Calculated properties

Crystal, Space group, Theory, Result
Hf₂Hg, #139, r2SCAN meta-GGA, net spin moment 0.0 Bohr magnetons per atom
ordered Cd₀.₅Zn₀.₅Te, #115, r²SCAN+rVV10, density 5.76 g/cc; decomposition energy (negative if stable) 12 meV per atom; cohesion energy 2.52 eV atom⁻¹